DFT results

Within DFT-LDA, Al5Ir4 (P-1, #2) (remark: doubtful: it includes the strain energy of another functional's geometry) is found to have a formation energy of -0.6 eV per atom.

Ni5Ir (C2/m, #12) (uniaxial strain ∥ [001]: -0.8%) was studied in DFT (PBEsol), where its longest distance from Ir to its first shell of neighbours equals 2.513 Å and its mean transverse strain equals 0.240 %.

V2La5O12 (C2/m, #12) (FM) was studied in DFT (r2SCAN), where its hole mass (harmonic mean over directions) equals 2.890 m_e and its largest spin moment on one atom equals 0.532 μB.

Mo3HfC2N2 (C2/m, #12) was studied in DFT (PBEsol), where its volume equals 11 Å³ per atom.

Within hybrid DFT (HSE06), La4SbP2S (P2/m, #10) is found to have a volume of 29 Å³ per atom.

Within MACE-MPA-0 (machine-learned potential), PbGeTe6 (P4/mmm, #123) (+0.8% (110) biaxial strain) is found to have an energy relative to the unstrained cell of 0.824 meV/atom and a mean in-plane stress, positive in tension of 0.509 GPa.

Al3Pt2 (P63/mmc, #194) (at a pressure of 6 GPa) was studied in DFT (r2SCAN), where its volume equals 16 Å³ per atom.

PbGaF5 (C2/c) was studied in DFT (PBEsol), where its electron effective mass equals 0.57 electron masses.

In6AgBa (P4/mmm, #123) was studied in hybrid DFT (HSE06), where its calculated band gap equals 0.0 eV.

Within r2SCAN+rVV10, gray As (R-3m) (+2.4% biaxial strain in the (0001) plane) is found to have an energy relative to the unstrained cell of 10.83 meV/atom and a mean in-plane stress, positive in tension of 3.340 GPa.

MgAgCaSr (Cm, #8) was studied in hybrid DFT (HSE06), where its density of states within about 0.4 eV of the Fermi level equals 0.622 states/eV per atom.

Within PET-OMAD-S (machine-learned potential), GaZnY (P-6m2, #187) is found to have a formation energy of -0.6 eV per atom.

Within HSE12, C7H8S (P21, #4) is found to have a calculated smallest direct gap of 5.098 eV.

Al3RhCa4 (Pmm2, #25) was studied in SevenNet-l3i5 (machine-learned potential), where its lowest optical phonon at the zone centre (negative if imaginary) equals 49.58 cm⁻¹.

Within DFT (r2SCAN), Al4Cu5Pt (P3m1, #156) (-2.4% (0001) biaxial strain) is found to have a strain normal to the (0001) plane of 1.785 %.

Cd2Cu2Cs2Se3S (Cm, #8) was studied in M06-SX, where its calculated smallest direct gap equals 3.478 eV.